Calculated properties

Formula	Symmetry	System	Method	Result
BiSbI6	-	sheet, +2% uniaxial strain along a shortest lattice vector, other dimensions held	DFT (PBE)	average nearest-neighbour interatomic distance 3.072 angstrom; z_max − z_min of the atomic positions 3.600 angstrom; shortest I–X distance (X in the first shell) 3.062 angstrom; maximum distance from I to its first-shell neighbors 3.126 angstrom
NbTa	P4/mmm	on the lattice of HfTa	DFT (PBE)	average nearest-neighbour interatomic distance 2.949 angstrom; mean Nb-site bond distance (CN = 12) 3.074 angstrom
Nb4AlC3 MAX phase	-	sheared by +1.2% between the [1-100] and [11-20] axes	DFT (PBE)	average nearest-neighbour interatomic distance 2.279 angstrom; shortest C–X distance (X in the first shell) 2.159 angstrom; maximum distance from C to its first-shell neighbors 2.261 angstrom
Li2TaSbO6	No. 146	sheared by +4.5% between the [0001] and [11-20] axes	DFT (PBEsol)	average nearest-neighbour interatomic distance 1.961 angstrom; shortest Li–X distance (X in the first shell) 1.963 angstrom; maximum distance from Li to its first-shell neighbors 2.029 angstrom
WMo2S6	No. 8	uniaxial [010] strain of +1.5%, laterally clamped	PBE+D3(BJ)	average nearest-neighbour interatomic distance 2.400 angstrom; shortest Mo–X distance (X in the first shell) 2.395 angstrom; maximum distance from Mo to its first-shell neighbors 2.412 angstrom
ordered Cd0.5Zn0.5H2	No. 65	at the lattice parameters of MgZnH4	DFT (PBE)	average nearest-neighbour interatomic distance 1.811 angstrom; mean Cd-site bond distance (CN = 6) 1.988 angstrom
ordered Ga0.5Sc0.5N	No. 26	at the lattice parameters of GaAlN2	DFT (PBE)	average nearest-neighbour interatomic distance 1.902 angstrom; mean Sc-site bond distance (CN = 4) 1.998 angstrom
Na3Ag2	P4/mmm	+3% shear strain between [100] and [001]	DFT (PBEsol)	average nearest-neighbour interatomic distance 3.060 angstrom; shortest Ag–X distance (X in the first shell) 2.965 angstrom; maximum distance from Ag to its first-shell neighbors 3.178 angstrom
Sr2HfTaO6	No. 123	sheared by +6.75% between the [001] and [110] axes	DFT (PBE)	average nearest-neighbour interatomic distance 2.198 angstrom; shortest O–X distance (X in the first shell) 2.026 angstrom; maximum distance from O to its first-shell neighbors 2.088 angstrom
ordered PtS0.75Se1.25	No. 156	(0001) in-plane biaxial strain of -2.4%, no out-of-plane cell relaxation	PBE+D3(BJ)	average nearest-neighbour interatomic distance 2.445 angstrom; shortest S–X distance (X in the first shell) 2.406 angstrom; maximum distance from S to its first-shell neighbors 2.408 angstrom
PbGe3	No. 160	at the lattice parameters of SnGe3	DFT (PBE)	average nearest-neighbour interatomic distance 2.528 angstrom; mean Pb-site bond distance (CN = 4) 2.673 angstrom
rocksalt InN	No. 225	uniaxial [001] strain of +1.5%, laterally clamped	DFT (r2SCAN)	average nearest-neighbour interatomic distance 2.331 angstrom; shortest N–X distance (X in the first shell) 2.331 angstrom; maximum distance from N to its first-shell neighbors 2.366 angstrom
MoS3	-	2D sheet, isotropic in-plane strain of +0.5%	DFT (PBEsol)	average nearest-neighbour interatomic distance 2.190 angstrom; z_max − z_min of the atomic positions 6.124 angstrom; shortest S–X distance (X in the first shell) 2.096 angstrom; maximum distance from S to its first-shell neighbors 2.467 angstrom
RbI	No. 221	at the lattice parameters of CsI	DFT (r2SCAN)	average nearest-neighbour interatomic distance 3.996 angstrom; mean Rb-site bond distance (CN = 8) 3.996 angstrom
RbZnF3	No. 221	at the lattice parameters of RbNiF3	DFT-LDA	average nearest-neighbour interatomic distance 2.141 angstrom; mean Zn-site bond distance (CN = 6) 1.978 angstrom
Pb2SbVO6	No. 38	(100) in-plane biaxial strain of +2.25%, no out-of-plane cell relaxation	DFT (PBE)	average nearest-neighbour interatomic distance 1.937 angstrom; shortest V–X distance (X in the first shell) 1.701 angstrom; maximum distance from V to its first-shell neighbors 1.770 angstrom